First-principles data

clean Mo(110) vs. a-Si$_3$N$_4$, σ(NH$_2$) = 4.3 nm⁻², σ(NH) = 4.3 nm⁻², initial uptake of MoCl5 after the inhibitor butyl(dimethylamino)dimethylsilane (100 Pa; a layer with a one-molecule gap in each cell wherever it stays), precursor gas at 10 Pa by transition-state theory on r2SCAN+rVV10 (no better than guessing on published processes) (remark: this method missed its lab check on sticking probabilities; first steps on ideal surfaces, not a film's selectivity; one patch of a glass that a learned potential made; the slab has a lower form; this approach missed its lab check on selectivity; uptake on Mo(110) is rough; uptake on Si3N4 may be too high) -> log10[uptake rate on Mo(110) / uptake rate on Si$_3$N$_4$] at 250 °C 0.0, log10[uptake rate on Mo(110) / uptake rate on Si$_3$N$_4$] at 400 °C 0.1, log10[uptake rate on Mo(110) / uptake rate on Si$_3$N$_4$] at 550 °C 0.5